When a zinc–zinc defect pair (Zn<sub>Ga</sub>–Zn<sub>Ga</sub>) in InGaZnO<sub>4</sub> (space group P2/m) (Ga and Zn ordered in rows, charge +1, spin 3/2, about Cs symmetry, nucleus: Ga with 5 O at 1.84 to 2.15 Å, 3.97 Å from the atom with the most spin, mean of 2 alike) is calculated with DD-PBE0 on HSE06 geometries (remark: the isotropic part lacks core polarization), the isotropic hyperfine parameter a(⁶⁹Ga) is -22.6 MHz and the Ga-69 dipolar hyperfine constant A<sub>dip</sub> (A∥ = A<sub>iso</sub> + 2A_dip) is 0.38 MHz.
When C on O's site in β-Ga2O3 (space group C2/m) (charge +3, spin 1/2, on the O site with 3 Ga at a mean 1.91 Å, about C1 symmetry, nucleus: Ga with 4 O at 1.79 to 1.95 Å, 2.59 Å from the atom with the most spin) is calculated with r2SCAN on HSE06 geometries (remark: this charge is never the stable one; the isotropic part lacks core polarization; in a test radical the isotropic part was over 25% off the all-electron value), the isotropic hyperfine parameter a(⁶⁹Ga) is 118 MHz and the Ga-69 dipolar hyperfine constant A<sub>dip</sub> (A∥ = A<sub>iso</sub> + 2A_dip) is 6.36 MHz.
We ran PBEsol on HSE06 geometries on a germanium–vacancy defect pair (Ge<sub>Ga</sub>–v<sub>Ga</sub>) in wurtzite GaN (charge 0, spin 1, about C1 symmetry, nucleus: Ga with 4 N at 1.92 to 1.97 Å, 4.76 Å from the atom with the most spin) (remark: the isotropic part lacks core polarization) and found that its isotropic hyperfine parameter a(⁶⁹Ga) is -40.9 MHz and its Ga-69 dipolar hyperfine constant A<sub>dip</sub> (A∥ = A<sub>iso</sub> + 2A_dip) is 0.55 MHz.